Calculated properties

bare W(110), reaction EtI → C2H4* + I* + H* (in which further bonds part too; EtI = iodoethane), 1.13 nm² cell
functional: r²SCAN+rVV10
remark: a structure isn't fully relaxed
dTS(C–I) of the bond cleaved in the reaction: 2.69 angstrom
lower bound on the imaginary frequency along the reaction coordinate at the transition state: 125 cm-1

wurtzite ZnO (space group P63mc), Ga on Zn's site next to a vacancy of Zn, charge +1, spin 1, about Cs symmetry, nucleus: O with 4 Zn at 1.95 to 1.99 Å, 3.02 Å from the atom with the most spin, mean of 2 alike
functional: HSE06
isotropic ¹⁷O HFCC: -2.27 MHz
b(¹⁷O) in A∥ = a + 2b: -3.12 MHz
eQV_zz/h at the ¹⁷O nucleus: -0.67 MHz
ηQ: 0.36
site spin magnetisation (Voronoi-cell integration): 0.033 electrons
atomic s spin population ρs (PAW sphere): 0.001 electrons

single K atom adsorbed on a suspended 2H-MoSe₂ monolayer
functional: rev-vdW-DF2
remark: depends on the cell's size; a carrier spreads over the cell; not checked against measurements
binding energy of the free neutral atom to the sheet (positive if bound): 1.38 eV

Zn substituting for one Ru atom in the first layer of the Ru(101̄0) surface
functional: rev-vdW-DF2
remark: this method missed its lab check on pure metals
E_f(Zn_Ru) with respect to solid Zn and Ru: -1.02 eV
energy of the impurity at this site relative to the same kind of site 4.6 Å deep (negative means more stable here): -1.53 eV

iPrOH adsorbed on amorphous SiO2 with 4.1 OH per nm², molecularly adsorbed at 0.69 per nm²
functional: ωB97M-V//r²SCAN+rVV10
remark: the same calculation in r2SCAN+rVV10 missed its lab check; one small patch, and a learned potential made the glass; the surface is metastable, as it has a lower form
E_ads (negative for stable adsorption): -1.06 eV

cleavage of Rh(PF₃)₂* into Rh(PF₃)* and PF₃* on MnP-type RhSi(011) terminated by Si (axis convention b < a < c)
functional: r²SCAN+rVV10//rev-vdW-DF2
remark: the same calculation in rev-vdW-DF2 missed its lab check
activation barrier relative to the adsorbed reactant: 1.55 eV

AlN(0001) with 0.75 ML NH₂ and 0.25 ML NH₃ together capping every top Al atom, C atom (in C5HF6O2, which has no bond to the surface; bonded to 3 F and C; one of 2 alike) of reacted hexafluoroacetylacetone (enol) (split into C5HF6O2 (with no bond to the surface) and H (on N)), at a coverage of 1.00/nm²
functional: PBEsol ΔSCF on r²SCAN+rVV10 geometries
remark: its lab check passed, but had no case like this; the slab has an unscreened polarization field; the slab's own field lowers the top's lines by roughly 0.55 eV against the substrate's; other products may be lower
C 1s XPS binding energy referred to the vacuum level of the surface before adsorption and calibrated to a single measured peak: 295.68 eV

gas-phase dissociative electron attachment e⁻ + Te(vinyl)2 → Te(vinyl)⁻ + C2H3
functional: PBE0-D3(BJ)//ωB97X-D3(BJ)
remark: not checked against measurements
Eth (thermochemical, 0 K): 0.69 eV

CoSi₂ (space group Fm3̄m), CaF2-type, (111) biaxial tension, equal in-plane strains, zero out-of-plane normal stress
functional: RPBE
remark: not checked against measurements; in r2SCAN an instability sets in before the peak
theoretical biaxial strength at the first true-stress peak: 27.9 GPa
in-plane equibiaxial strain ΔL/L0 at the stress peak: 20 %

surface dissociation step CO₂* + * → CO* + O* on N/Ti-terminated TiN(100)
functional: r²SCAN+rVV10//rev-vdW-DF2
remark: not checked against measurements
reaction energy for separately adsorbed reactants and products: 0.15 eV

Ru₂Al₃ (space group I4/mmm), exchange of a host Ru atom with a neighboring Ru vacancy, d = 3.08 Å, Δ(x, y, z) = (0, -1, 0) in fractional coordinates
functional: PBEsol + a wind-force scattering model
remark: the same calculation in r2SCAN missed its lab check; its sign is often wrong in transition metals
wind effective charge–resistivity product K for current along the hop direction (negative if the atom is pushed with the electrons): -528 μΩ cm

TiSi₂ (space group Fddd), C54-type structure, setting with b < a < c, [100] tensile loading, remaining stresses relaxed to zero
functional: r2SCAN
remark: not checked against measurements
ε_eng at peak tensile stress: 11.2 %